r²SCAN run on cubic Co7Al (space group Fm-3m), neutral Al on the Co site (AlCo) (next to 12 Co), 32-atom cell finished: mean outward shift of the defect site's first shell of neighbours = 0.027 Å, largest shift of a host atom = 0.027 Å